HSE06-D3(BJ) run on OH-terminated α-cristobalite SiO2(101) with 4.9 single Si-OH groups per nm², band of the Si-O stretch of O bonded to Hf and Si (mixed with the Hf-O stretch of O bonded to Hf and Si; one mode per cell) at the reacting site before the step O-HfCl3* + H2 → O-HfHCl2* + HCl (earlier: HfCl4 binds at O-H and loses Cl as HCl), in-plane cell area of 1.6 nm² finished: bond length averaged over the stretching bonds = 1.617 Å
rev-vdW-DF2 run on hydroxylated monoclinic HfO2(-111), with 2.3 terminal OH and 2.3 bridging OH per nm², band of the O-H stretch of hydrogen-bonded OH bonded to two Hf (the lower in wavenumber of 2 such; one mode per cell) at the reacting site after the step O-H* + Si2Cl6 → O-Si(SiCl3)Cl2* + HCl (SiCl3 = trichlorosilyl), 1.3 nm² cell (remark: the product may have lower forms) finished: bond length averaged over the stretching bonds = 1.005 Å
rev-vdW-DF2 run on amorphous InGaZnO4 with 6.9 OH/nm², band of the Al-C stretch of CH3 bonded to Al (mixed with the skeletal bend at Al bonded to C and three O; rock of CH3 bonded to Al; one mode per cell) at the reacting site before the step O-AlMe(OiPr)* + H2O → O-Al(OH)(OiPr)* + CH4 (earlier: AlMe2(OiPr) monomer binds at O-H and loses Me as CH4), in-plane cell area of 1.2 nm² (remark: one small patch, and a learned potential made the glass) finished: bond length averaged over the stretching bonds = 1.955 Å
r2SCAN+rVV10 run on bare iridium (111) substrate, band of the symmetric C-H stretch of CH3 bonded to C (the lower in wavenumber of 2 such; one mode per cell) at the reacting site before the step ZnEt* → Zn* + Et* (earlier: ZnEt2 dissociates at its bond to Et), in-plane cell area of 1.0 nm² finished: bond length averaged over the stretching bonds = 1.099 Å
GGA-PBEsol run on Si(100)-(2×1), with one H on each dimer atom, band of the C-C stretch of CH bonded to two C and Ru (mixed with the bend of CH bonded to two C and Ru; C-C stretch of CH2 bonded to two C; the highest in wavenumber of 3 such; one mode per cell) at the reacting site after the step Si-H* + Ru(EtCp)(dmpd) → Si-Ru(EtCp)* + Hdmpd (dmpd = 2,4-dimethylpentadienyl), 1.2 nm² cell (remark: the product may have lower forms) finished: bond length averaged over the stretching bonds = 1.432 Å
r2SCAN+rVV10 run on Ru(0001) covered by a quarter monolayer of hcp-hollow O in a (2×2) structure, band of the symmetric C-H stretch of CH3 bonded to Al (one mode per cell) at the reacting site after the step AlMe3 → AlMe2* + Me*, in-plane cell area of 1.0 nm² (remark: the product may have lower forms) finished: bond length averaged over the stretching bonds = 1.095 Å, Cartesian spring constant between the bonded atoms along the internuclear axis = 29.9 eV/Å²
rev-vdW-DF2 run on NH2/NH-terminated β-Si3N4(0001) (6.0 NH2 nm⁻², 6.0 NH nm⁻²), band of the Si-N stretch of NH2 bonded to Si (mixed with the motion of the slab's own bonds; 4 modes per cell) at the reacting site before the step N-H* + SiMe3(NMe2) → N-SiMe2(NMe2)* + CH4, in-plane cell area of 1.5 nm² finished: bond length averaged over the stretching bonds = 1.741 Å
rev-vdW-DF2 run on AlN(10-10) passivated with one OH group on every outermost Al and one H atom on every outermost N, band of the antisymmetric Al-N stretch of NH bonded to three Al (9 modes per cell), in-plane cell area of 0.9 nm² finished: bond length averaged over the stretching bonds = 1.894 Å
rev-vdW-DF2 run on bare molybdenum (110) substrate, band of the C-H stretch of CH2 bonded to C and three Mo (the higher in wavenumber of 2 such; one mode per cell) at the reacting site after the step Et* → CH2=CH2* + H* (earlier: Et is adsorbed alone), in-plane cell area of 1.1 nm² (remark: the product may have lower forms) finished: bond length averaged over the stretching bonds = 1.106 Å
r2SCAN+rVV10 run on bare aluminum (111) substrate, band of the symmetric C-H stretch of CH3 bonded to Si (2 modes per cell) at the reacting site after the step SiMe3* → SiMe2* + Me* (earlier: SiMe3(NMe2) dissociates at its bond to NMe2), in-plane cell area of 1.1 nm² (remark: the product may have lower forms) finished: bond length averaged over the stretching bonds = 1.096 Å, Cartesian spring constant between the bonded atoms along the internuclear axis = 29.7 eV/Å²